Simulation summary

crystal; system; functional; remark; migration energy of the Ge–vacancy pair on Rh sites along [1̄01] [eV]; migration energy of the Ge–vacancy pair on Rh sites along [12̄1] [eV]
Ge diffusion along the coincidence interface of Rh(111) with Al-terminated α-Al₂O₃(0001); 3:1 coincidence cell, rotation angle 30°, Al₂O₃ strained by -2.2% and -2.2%; r2SCAN; "this method missed its lab check; an idealized interface; the cell's two interfaces act on each other across the thin layer"; 1.22; 1.22